First-principles data

Bi4Cu3La3 (I-43d) was studied in GGA-PBE, where its density equals 9.24 g/cm³, its energy above competing phases equals -20 meV/atom and its cohesive energy equals 4.01 eV/atom.

caesium hexafluoronickelate(IV) (Fm-3m) was studied in r²SCAN, where its net moment equals 0.00 μB/atom.